First-principles data

Calculations on a thin film exposing the (100) face of SrCdGeTe$_{4}$ (about 13 Å thick (on the ordered crystal's own axes)) with DFT (LDA) yield an ionization energy of 5.5 eV.